First-principles data

At the GFN1-xTB (tight binding) level, SnSi$_{7}$C$_{8}$ in P3m1, #156 (+2.4% biaxial strain in the (0001) plane) shows a directionally averaged hole effective mass (harmonic mean) of 1.004 mₑ, a strain energy of 19.40 meV atom⁻¹ and a half-trace of the in-plane stress tensor (compression negative) of 10.78 GPa.

At the PET-OMat-S (machine-learned potential) level, ScCo$_{4}$Al$_{8}$ in I4/mmm, #139 shows an isotropic shear modulus μ (Hill approximation) of 77.03 GPa, a modulus of elasticity (Hill average) of 192.5 GPa, a second-order elastic constant C$_{11}$ of 266.7 GPa, a second-order elastic constant C$_{12}$ of 69.94 GPa, a second-order elastic constant C$_{13}$ of 55.49 GPa and a second-order elastic constant C$_{33}$ of 257.3 GPa.

At the PBEsol level, HfRhGe in P$\bar{6}$2m, #189 shows a cell volume per atom of 16.0 Å3/atom.

At the rev-vdW-DF2 level, Mo$_{2}$SeTe$_{3}$ in P3m1, #156 shows an E$_{f}$ of -0.27 eV per atom.